First-principles data

formula & symmetry & method & result \\
\hline
KP4N7 & Pnma & DFT-r2SCAN & K 3p orbital occupancy per atom 6.0; centroid of the occupied K 3p PDOS (E$_{VBM}$ = 0) -12.21 eV; P 3p orbital occupancy per atom 1.5; centroid of the occupied P 3p PDOS (E$_{VBM}$ = 0) -7.24 eV; N 2p orbital occupancy per atom 4.3; centroid of the occupied N 2p PDOS (E$_{VBM}$ = 0) -3.85 eV \\
tetragonal Ir$_{3}$PdGa$_{4}$ & P4/mmm & DFT-r2SCAN & Ga 4p orbital occupancy per atom 2.1; Ga 4p-band center vs. E$_{F}$ (occupied states) -5.37 eV \\
monoclinic CrI$_{2}$ (chromous iodide) & C2/m & r2SCAN+U+rVV10 & Cr 3d orbital occupancy per atom 4.7; centroid of the occupied Cr 3d PDOS (E$_{VBM}$ = 0) -1.86 eV; I 5p orbital occupancy per atom 5.4; centroid of the occupied I 5p PDOS (E$_{VBM}$ = 0) -2.71 eV \\
monoclinic Li$_{2}$YbGeOS$_{3}$ & Cm & DFT-r2SCAN & Ge 4p orbital occupancy per atom 1.3; centroid of the occupied Ge 4p PDOS (E$_{VBM}$ = 0) -6.51 eV; O 2p orbital occupancy per atom 5.1; centroid of the occupied O 2p PDOS (E$_{VBM}$ = 0) -5.75 eV; S 3p orbital occupancy per atom 4.8; centroid of the occupied S 3p PDOS (E$_{VBM}$ = 0) -4.63 eV \\
monoclinic BaMg$_{6}$Al$_{3}$ & P2$_{1}$/c & DFT-r2SCAN & Ba 5p orbital occupancy per atom 6.0; Ba 5p-band center vs. E$_{F}$ (occupied states) -13.70 eV; Al 3p orbital occupancy per atom 3.3; Al 3p-band center vs. E$_{F}$ (occupied states) -2.52 eV \\
tetragonal Zr$_{2}$MnGa & P4/mmm & DFT-r2SCAN & Zr 4d orbital occupancy per atom 3.2; Zr 4d-band center vs. E$_{F}$ (occupied states) -1.71 eV; Mn 3d orbital occupancy per atom 5.5; Mn 3d-band center vs. E$_{F}$ (occupied states) -2.68 eV; Ga 4s orbital occupancy per atom 1.1; Ga 4s-band center vs. E$_{F}$ (occupied states) -6.70 eV \\
monoclinic La$_{3}$Pd$_{3}$Au & C2/m & DFT-r2SCAN & La 5d orbital occupancy per atom 2.1; La 5d-band center vs. E$_{F}$ (occupied states) -2.24 eV; La 4f orbital occupancy per atom 0.2; La 4f-band center vs. E$_{F}$ (occupied states) -2.28 eV; Pd 4d orbital occupancy per atom 9.3; Pd 4d-band center vs. E$_{F}$ (occupied states) -3.12 eV \\
monoclinic C$_{16}$H$_{14}$NPS$_{2}$ & Pc & r2SCAN+rVV10 & C 2p orbital occupancy per atom 2.9; centroid of the occupied C 2p PDOS (E$_{VBM}$ = 0) -4.98 eV; H 1s orbital occupancy per atom 0.7; centroid of the occupied H 1s PDOS (E$_{VBM}$ = 0) -5.96 eV; P 3p orbital occupancy per atom 2.8; centroid of the occupied P 3p PDOS (E$_{VBM}$ = 0) -3.19 eV \\
orthorhombic La$_{2}$RuSn$_{4}$ & Amm2 & DFT-r2SCAN & La 5d orbital occupancy per atom 2.2; La 5d-band center vs. E$_{F}$ (occupied states) -2.07 eV; La 4f orbital occupancy per atom 0.1; La 4f-band center vs. E$_{F}$ (occupied states) -1.38 eV; Ru 4d orbital occupancy per atom 7.6; Ru 4d-band center vs. E$_{F}$ (occupied states) -2.10 eV \\
monoclinic RbBaNbSe$_{4}$ & P2$_{1}$/m & r2SCAN+rVV10 & Rb 4p orbital occupancy per atom 6.0; centroid of the occupied Rb 4p PDOS (E$_{VBM}$ = 0) -10.19 eV; Ba 5p orbital occupancy per atom 6.0; centroid of the occupied Ba 5p PDOS (E$_{VBM}$ = 0) -12.32 eV; Nb 4d orbital occupancy per atom 4.0; Se 4p orbital occupancy per atom 4.8 \\
C15H14O6 & P21 & r2SCAN+rVV10 & C 2p orbital occupancy per atom 2.6; centroid of the occupied C 2p PDOS (E$_{VBM}$ = 0) -4.60 eV; H 1s orbital occupancy per atom 0.7; centroid of the occupied H 1s PDOS (E$_{VBM}$ = 0) -4.94 eV; O 2p orbital occupancy per atom 4.5; centroid of the occupied O 2p PDOS (E$_{VBM}$ = 0) -3.20 eV \\
triclinic Na$_{2}$CrTi$_{2}$Se$_{6}$ & P$\bar{1}$ & DFT-r2SCAN & Cr 3d orbital occupancy per atom 4.7; centroid of the occupied Cr 3d PDOS (E$_{VBM}$ = 0) -2.64 eV; Ti 3d orbital occupancy per atom 2.6; centroid of the occupied Ti 3d PDOS (E$_{VBM}$ = 0) -2.78 eV; Se 4p orbital occupancy per atom 4.7; centroid of the occupied Se 4p PDOS (E$_{VBM}$ = 0) -3.13 eV \\
AgCuNiF6 & P-1 & r2SCAN+U & Ag 4d orbital occupancy per atom 9.3; centroid of the occupied Ag 4d PDOS (E$_{VBM}$ = 0) -2.42 eV; Cu 3d orbital occupancy per atom 9.1; centroid of the occupied Cu 3d PDOS (E$_{VBM}$ = 0) -3.35 eV; Ni 3d orbital occupancy per atom 8.1; centroid of the occupied Ni 3d PDOS (E$_{VBM}$ = 0) -2.26 eV \\
Sr3B2N4 & Pm-3m & DFT-r2SCAN & B 2p orbital occupancy per atom 1.5; centroid of the occupied B 2p PDOS (E$_{VBM}$ = 0) -3.05 eV; N 2p orbital occupancy per atom 4.4; centroid of the occupied N 2p PDOS (E$_{VBM}$ = 0) -2.14 eV \\
tetragonal LaNiGa$_{2}$Al$_{4}$ & P4/mmm & DFT-r2SCAN & La 5d orbital occupancy per atom 2.2; La 5d-band center vs. E$_{F}$ (occupied states) -2.71 eV; La 4f orbital occupancy per atom 0.2; La 4f-band center vs. E$_{F}$ (occupied states) -1.56 eV; Ni 3d orbital occupancy per atom 8.9; Ni 3d-band center vs. E$_{F}$ (occupied states) -2.55 eV \\
CuRhIrS4 & Imma & DFT-r2SCAN & Cu 3d orbital occupancy per atom 9.6; Cu 3d-band center vs. E$_{F}$ (occupied states) -2.36 eV; Rh 4d orbital occupancy per atom 7.8; Rh 4d-band center vs. E$_{F}$ (occupied states) -2.77 eV; Ir 5d orbital occupancy per atom 7.5; Ir 5d-band center vs. E$_{F}$ (occupied states) -3.06 eV \\
orthorhombic Y$_{4}$Rh$_{3}$Zn & Pmmm & DFT-r2SCAN & Y 4d orbital occupancy per atom 2.1; Y 4d-band center vs. E$_{F}$ (occupied states) -2.26 eV; Rh 4d orbital occupancy per atom 8.4; Rh 4d-band center vs. E$_{F}$ (occupied states) -2.38 eV; Zn 3d orbital occupancy per atom 9.9; Zn 3d-band center vs. E$_{F}$ (occupied states) -7.42 eV \\
monoclinic CuAuSb$_{4}$ & P2$_{1}$/c & DFT-r2SCAN & Cu 3d orbital occupancy per atom 9.7; Cu 3d-band center vs. E$_{F}$ (occupied states) -3.67 eV; Au 5d orbital occupancy per atom 9.5; Au 5d-band center vs. E$_{F}$ (occupied states) -5.44 eV; Sb 5s orbital occupancy per atom 1.8; Sb 5s-band center vs. E$_{F}$ (occupied states) -9.25 eV \\
orthorhombic Ta$_{5}$FeRu$_{6}$ & Immm & DFT-r2SCAN & Ta 5d orbital occupancy per atom 3.8; Ta 5d-band center vs. E$_{F}$ (occupied states) -3.52 eV; Fe 3d orbital occupancy per atom 6.6; Fe 3d-band center vs. E$_{F}$ (occupied states) -2.97 eV; Ru 4d orbital occupancy per atom 7.3; Ru 4d-band center vs. E$_{F}$ (occupied states) -3.27 eV \\
Pd4SnGe & Pnma & DFT-r2SCAN & Pd 4d orbital occupancy per atom 9.3; Pd 4d-band center vs. E$_{F}$ (occupied states) -3.23 eV; Sn 5s orbital occupancy per atom 1.4; Sn 5s-band center vs. E$_{F}$ (occupied states) -8.10 eV; Sn 5p orbital occupancy per atom 2.6; Sn 5p-band center vs. E$_{F}$ (occupied states) -3.81 eV \\
tetragonal LaNiCuSn$_{2}$ & P4/nmm & DFT-r2SCAN & La 5d orbital occupancy per atom 2.3; La 5d-band center vs. E$_{F}$ (occupied states) -2.35 eV; La 4f orbital occupancy per atom 0.2; La 4f-band center vs. E$_{F}$ (occupied states) -1.58 eV; Ni 3d orbital occupancy per atom 8.9; Ni 3d-band center vs. E$_{F}$ (occupied states) -1.87 eV \\
FrBi(SeO4)2 & R-3 & DFT-r2SCAN & Bi 6s orbital occupancy per atom 1.9; centroid of the occupied Bi 6s PDOS (E$_{VBM}$ = 0) -7.74 eV; Bi 6p orbital occupancy per atom 1.1; centroid of the occupied Bi 6p PDOS (E$_{VBM}$ = 0) -4.42 eV; Se 4p orbital occupancy per atom 1.4; centroid of the occupied Se 4p PDOS (E$_{VBM}$ = 0) -5.42 eV \\
hexagonal Ga$_{2}$Sn & P6$_{3}$/mmc & DFT-r2SCAN & Ga 4s orbital occupancy per atom 1.3; Ga 4s-band center vs. E$_{F}$ (occupied states) -5.29 eV; Ga 4p orbital occupancy per atom 1.8; Ga 4p-band center vs. E$_{F}$ (occupied states) -4.55 eV; Sn 5s orbital occupancy per atom 1.6; Sn 5s-band center vs. E$_{F}$ (occupied states) -6.09 eV \\
HfZrNi2Cu2Al2 & P-4m2 & DFT-r2SCAN & Hf 5d orbital occupancy per atom 3.4; Hf 5d-band center vs. E$_{F}$ (occupied states) -2.78 eV; Zr 4d orbital occupancy per atom 3.3; Zr 4d-band center vs. E$_{F}$ (occupied states) -2.59 eV; Ni 3d orbital occupancy per atom 8.8; Ni 3d-band center vs. E$_{F}$ (occupied states) -2.00 eV \\
monoclinic NiNb$_{2}$O$_{6}$ (nickel(II) niobate) & C2/m & r2SCAN+U & Ni 3d orbital occupancy per atom 8.2; centroid of the occupied Ni 3d PDOS (E$_{VBM}$ = 0) -2.50 eV; Nb 4d orbital occupancy per atom 2.5; centroid of the occupied Nb 4d PDOS (E$_{VBM}$ = 0) -4.41 eV; O 2p orbital occupancy per atom 4.9; centroid of the occupied O 2p PDOS (E$_{VBM}$ = 0) -3.09 eV \\
antiperovskite La$_{3}$InN & Pm$\bar{3}$m & r2SCAN+rVV10 & La 5d orbital occupancy per atom 1.9; La 5d-band center vs. E$_{F}$ (occupied states) -1.70 eV; La 4f orbital occupancy per atom 0.2; La 4f-band center vs. E$_{F}$ (occupied states) -1.91 eV; In 5s orbital occupancy per atom 1.2; In 5s-band center vs. E$_{F}$ (occupied states) -5.13 eV \\
orthorhombic BaAg$_{2}$InGe & Imm2 & DFT-r2SCAN & Ba 5p orbital occupancy per atom 6.0; Ba 5p-band center vs. E$_{F}$ (occupied states) -13.84 eV; Ag 4d orbital occupancy per atom 9.8; Ag 4d-band center vs. E$_{F}$ (occupied states) -4.99 eV; In 5s orbital occupancy per atom 1.4; In 5s-band center vs. E$_{F}$ (occupied states) -5.45 eV \\
monoclinic VO$_{3}$ & C2/m & r2SCAN+rVV10 & V 3d orbital occupancy per atom 2.9; centroid of the occupied V 3d PDOS (E$_{VBM}$ = 0) -4.93 eV; O 2p orbital occupancy per atom 4.5; centroid of the occupied O 2p PDOS (E$_{VBM}$ = 0) -4.20 eV \\
triclinic C$_{28}$H$_{22}$N$_{2}$Nd$_{2}$O$_{18}$ & P$\bar{1}$ & r2SCAN+rVV10 & N 2p orbital occupancy per atom 3.3; centroid of the occupied N 2p PDOS (E$_{VBM}$ = 0) -6.87 eV; H 1s orbital occupancy per atom 0.6; centroid of the occupied H 1s PDOS (E$_{VBM}$ = 0) -6.22 eV; Nd 5d orbital occupancy per atom 1.1; centroid of the occupied Nd 5d PDOS (E$_{VBM}$ = 0) -4.17 eV \\
monoclinic Sc$_{2}$Ir$_{2}$GaAl$_{3}$ & Cm & DFT-r2SCAN & Ga 4p orbital occupancy per atom 2.4; Ga 4p-band center vs. E$_{F}$ (occupied states) -3.30 eV; Al 3p orbital occupancy per atom 2.3; Al 3p-band center vs. E$_{F}$ (occupied states) -3.36 eV \\
cubic Th$_{3}$Ni$_{3}$Sn$_{4}$ & I$\bar{4}$3d & DFT-r2SCAN & Th 6d orbital occupancy per atom 3.0; Th 6d-band center vs. E$_{F}$ (occupied states) -2.35 eV; Th 5f orbital occupancy per atom 0.5; Th 5f-band center vs. E$_{F}$ (occupied states) -1.43 eV; Ni 3d orbital occupancy per atom 8.9; Ni 3d-band center vs. E$_{F}$ (occupied states) -1.80 eV \\
monoclinic Sr$_{4}$Ca$_{3}$Ir$_{2}$ & C2/m & DFT-r2SCAN & Ir 5d orbital occupancy per atom 8.9; Ir 5d-band center vs. E$_{F}$ (occupied states) -1.70 eV \\